Calculations on KAlSe$_{2}$ (space group I4/mcm) ((001) plane strained biaxially by -1.2%) with revTPSS yield a median photon energy hν for optical transitions of 6.143 eV, a ΔE vs. the undeformed cell of 1.333 meV/atom and an average in-plane stress (tensile positive) of -0.680 GPa.
With LAK, we obtain for LiCa$_{2}$AgCl$_{6}$ (space group R3) a median photon energy hν for optical transitions of 9.909 eV.